## gas-phase dissociation Ta(NtBu)F → Ta(NtBu) + F
CCSD(T)//ωB97X-D3(BJ) results
remark: not checked against measurements
bond dissociation energy (BDE) at 0 K: 6.09 eV

## aqueous Si–N hydrolysis (cluster: SiF3-N(CH3)2, model for: SiCN, reagent: H2O, assisting species: H3PO4), 3 additional explicit water molecules, 1 M etchant, associative mechanism
r2SCAN-D4/SMD//B3LYP-D4 results
remark: this method missed its lab check; the change with temperature is unreliable; rough, as its top isn't a saddle; ωB97M-V's Si-N barriers are far below those from measured etch rates
log10 of the pseudo-first-order Eyring rate constant per bond in s⁻¹ at 80 °C and 1 mol/L etchant: 4.2
log10 of the pseudo-first-order Eyring rate constant per bond in s⁻¹ at 160 °C and 1 mol/L etchant: 6.0

## Ge(100)-(2×1), with one Cl on each dimer atom, etch step (*Ge)2(*GeCl)GeCl + HF(g) → (*Ge)2GeClF + *GeHCl (HF breaking the Ge-Ge dimer bond), 1.28 nm² cell
transition-state theory on HSE06-D3(BJ)//r2SCAN+rVV10 with a ωB97M-V cluster correction results
remark: r2SCAN+rVV10 missed its lab check on barriers
log₁₀[k(25 °C)/s⁻¹] for reaction from the adsorbed complex: -14.3
log₁₀[k(250 °C)/s⁻¹] for reaction from the adsorbed complex: -2.8

## hexagonal Ru (P63/mmc), In randomly substituted for Ru, c = 3.1/100 per lattice site
DFT-PBEsol results
volumetric mass density: 12.6 g/cc
volume dilatation referred to a perfect lattice of as many sites (uncertain by no less than 0.5 percentage points): 1.3 %

## Mo(110), with half a layer of O in threefold hollows (2×1), Hf atom (bonded to 4 N, and to 2 O of the surface) of intact adsorbed Hf(NEtMe)4, coverage 0.55 per nm²
r2SCAN on r2SCAN+rVV10 geometries results
remark: at best metastable, as a reacted form is lower
Bader charge on Hf in the ground state: 2.44 e
Bader charge on Hf in the core-hole state, including the charge of the hole: 2.40 e
Bader electrons gained by the adsorbate upon core-hole creation (overestimates the charge transfer): 0.69

## an extra Pt atom in amorphous TiSi, relaxed from the largest voids, mean over sites
DFT-r2SCAN results
remark: not checked against measurements; a learned potential made the glass
insertion energy relative to bulk Pt: -1.35 eV

## gas-phase reaction WCl5(NH3) → WCl5 + NH3
a collision-limit estimate on PBE0-D3(BJ) results
remark: not checked against measurements; spin-orbit coupling is treated only roughly
upper limit of log10 k∞ (k∞ in s⁻¹) at 200 °C: 5.0
upper limit of log10 k∞ (k∞ in s⁻¹) at 300 °C: 7.1
upper limit of log10 k∞ (k∞ in s⁻¹) at 400 °C: 8.6

## 4H-SiC (P63mc), Mg_Si-V_Si pair, both defects at cubic (k) sites of the Si sublattice, net magnetic moment 0 μB at q = 0 and 1 μB at q = -1, not the lowest-energy form but a metastable one at q = -1
HISS results
remark: the same atoms are lower as another defect; the spin is unsure; may be a broken-symmetry spin state
generalised configuration coordinate offset ΔQ between the 0 and -1 charge states: 0.91 amu^½ Å
largest atomic displacement between the 0 and -1 charge states: 0.10 Å